DFT results

With HSE06, we obtain for Pt_C in diamond (carbon) (μ_tot(q = +2) = 0 μB, μ_tot(q = +1) = 1 μB) (remark: such values missed their lab check) a free-to-bound emission linewidth at 0 K (electron capture in charge state +2) of 0.20 eV and a FWHM at 0 K of the luminescence from hole capture by a centre of charge +1 of 0.21 eV.
Calculations on the Ge–H bond of the SiGe model cluster GeH2(SiH3)–H oxidized by aqueous H2O2 in the presence of F⁻ (+3 explicit H2O, [preassociated etchant] = 1 M, one-step oxidation) with ωB97M-V/SMD//B3LYP-D4 (remark: this method missed its lab check; B3LYP-D4 and ωB97M-V disagree, so the saddle may be misplaced; probably too high, as this functional overestimates saddles with a long O-O bond; ωB97M-V's barriers for Ge and SiGe are far above those from measured etch rates) yield a gas-phase electronic term ΔE‡_gas of the Gibbs energy of activation at 25 °C of 142.4 kJ mol⁻¹, a continuum solvation component of the Gibbs free energy barrier at 25 °C of -6.6 kJ mol⁻¹, a zero-point correction to the Gibbs free energy barrier at 25 °C of -10.4 kJ mol⁻¹, a ΔH‡_thermal (25 °C, excl. ZPE) of 4.7 kJ mol⁻¹ and a −TΔS‡ at 25 °C of 34.9 kJ mol⁻¹.
Calculations on Al_Zr-V_O in monoclinic zirconium(IV) oxide in P21/c (charge 0, spin 1/2, on the O site with 3 Zr at a mean 2.09 Å, about C1 symmetry, nucleus: Zr with 6 O at 2.04 to 2.26 Å, with the most spin) with r2SCAN on HSE06 geometries yield a N↑ − N↓ in the atom's Voronoi cell of 0.347 electrons.
Calculations on Gd on Mo's site in 2H-MoTe2 in P63/mmc with DD-RSH-CAM (remark: a charge may not be stable; this method missed its lab check; 4f levels left out) yield a triple acceptor level (2−/3−) above Ev of 1.06 eV and a triple acceptor level (2−/3−) below Ec of 0.08 eV.
Calculations on the gas-phase ligand transfer Ti(N(CH3)2)4 + SiH(CH3)3 -> TiH(N(CH3)2)3 + Si(CH3)3(N(CH3)2) with ωB97X-D3(BJ) yield a reaction entropy change ΔS at 298 K and a pressure of 1 bar of 6.5 J/(mol K) and a ΣZPE(products) − ΣZPE(reactants) of -0.4 kJ mol⁻¹.
With r2SCAN, we obtain for Mg substituting for Co at the coincidence interface of Si-terminated CoSi2(111) with Ru(0001) (one solute atom per 0.86 nm², matched at 7:13 surface cells, rotated by 5.2°, Ru strained by 2% and 2%) (remark: not checked against measurements; an idealized interface, with no sites tried inside the Ru; the conductor would break within itself first) a free-surface segregation energy from its most stable form, off the lattice sites beside an empty Co site, in bulk CoSi2 (negative if bound) (solute on the Ru fracture surface) of -2.75 eV.
Calculations on an ordered monolayer of the carboxylic acid C7H6O2 (R-COOH → RCOO* + ½ H2, R = phenyl) on clean Pt(111) single-crystal surface (areal density 5 nm⁻², 2-molecule supercell) with rev-vdW-DF2 (remark: this kind of calculation missed its lab check; such tilts were far too large) yield an average chain tilt angle with respect to the surface normal of 5.5 degrees.
With HSE06, we obtain for P_Si-V_Si in 4H-carborundum (lowest-energy structure taken separately for each charge) (remark: the spin is unsure; its two charges lie on unlike sites or axes; not checked against measurements) an acceptor level (0/−) above Ev of 1.80 eV, a pressure coefficient of the (0/-1) transition level relative to the valence band maximum of 5 meV/GPa and a pressure coefficient of the energy separation from the (0/-1) level up to the CBM of -2 meV/GPa.
With r2SCAN+rVV10, we obtain for the band of the bend of OH bonded to Hf and Si (one mode per cell) at the reacting site before the step O-HfBr3* + H → O-HfBr2* + HBr (earlier: HfBr4 binds at O-H and loses Br as HBr) on α-cristobalite SiO2(101) with 4.9 single silanols per nm² (1.6 nm² cell) (remark: not checked against measurements) an IR intensity per cell with the field normal to the surface of 120 km/mol.
Calculations on SiHCl3/Mo3Si(110) (Si termination, N(CH3)2 precoverage 3.7 nm⁻²) (supercell area of 1.35 nm²) with RPBE//rev-vdW-DF2 (remark: the same calculation in rev-vdW-DF2 missed its lab check on clean surfaces; the search may have missed a lower arrangement of the layer) yield an adsorption energy E_ads (negative = bound) of 0.26 eV.
With transition-state theory with Eckart tunneling on r2SCAN-D4//ωB97X-D3(BJ), we obtain for the reaction of WH(O)2Cl with H2 to form WH2(O)2 and HCl in the gas phase (remark: the same calculation in ωB97M-V missed its lab check on rates) a log10 k_HPL at 100 °C (k in cm³/molecule/s) of -30.4, a log10 k_HPL at 200 °C (k in cm³/molecule/s) of -26.5, a log10 k_HPL at 300 °C (k in cm³/molecule/s) of -23.9 and a log10 k_HPL at 400 °C (k in cm³/molecule/s) of -22.2.
Calculations on a parallel GaSe bilayer along the AbbA BccB → AbbA CaaC sliding path (under a normal load of 1 GPa, stacking sequence read from the bottom, uppercase = anion) with rev-vdW-DF2 (remark: not checked against measurements; sensitive to the choice of valence shells) yield an interlayer sliding barrier of 23.47 meV per unit cell, an energy barrier per unit area for interlayer sliding of 1.894 meV/Å² and a peak interlayer shear stress τ_max of 435 MPa.
With r2SCAN+rVV10, we obtain for Pca2₁ HfO2 with Sc on 6.25% and P on 6.25% of the cation sites (zero external stress, random alloy modelled by one Hf28Sc2P2O64 SQS) (remark: not checked against measurements) a cell parameter a of 5.267 Å, a b-axis lattice constant of 5.001 Å and a unit-cell parameter c of 5.042 Å.
Calculations on dissolved V in Os in P63/mmc with r2SCAN (remark: this method missed its lab check on differences between solutes) yield an equilibrium Ea for diffusion via vacancies, from the ground-state site of 6.40 eV.
Calculations on HfO2/GaAs(110) with As_Ga near the interface (site 1.1 Å inside GaAs from interface 2, where the lower (110) face of GaAs meets HfO2, with 3 As and 1 O nearest neighbours) with HSE06 (remark: one site in one model; this method missed its lab check; includes rebonding) yield a mass-weighted displacement ΔQ between charge states +2 and 0 of 17.2 amu^½ Å.
Calculations on an O atom (bonded to 3 In and 1 Zn; to 2 In and 1 Zn without the defect; 2.68 Å from the defect) at an O vacancy holding two H (charge 0; as two H on metals; the missing O was bonded to 2 In and 2 Zn; nearest metals Zn at 2.1 Å, In at 2.3 Å, In at 2.5 Å, In at 3.0 Å and Zn at 3.3 Å) in amorphous oxide of In and Zn in the atomic ratio 2:1 with HSE06 on r2SCAN geometries (remark: such values missed their lab check; a learned potential made the glass; includes a lasting rearrangement of the glass) yield an oxygen-17 quadrupolar coupling C_Q of 3.41 MHz.